Computed values

crystal  case  method  remark  result
Sc(cyclo[C(CH2)CHCHCHCH])(MeCp) adsorbed on Al/Sc-terminated Al3Sc(111)  -  r²SCAN+rVV10//rev-vdW-DF2  the same calculation in rev-vdW-DF2 missed its lab check  formation energy (against Sc(s), CH4(g) and H2(g)) 10.85 eV
absorbed moisture (a single H2O, molecular or as two -OH groups) in amorphous indium-gallium-zinc oxide with a metal atom ratio of 3:1:2  mean over sites beside voids, Fermi level at the conduction band minimum, against water vapour  HSE06  a learned potential made the glass; not checked against measurements, and a related check on crystals missed; without dispersion  formation energy (charge 0, as two hydroxyls) -0.96 eV; formation energy (charge 0, as a whole molecule) -0.30 eV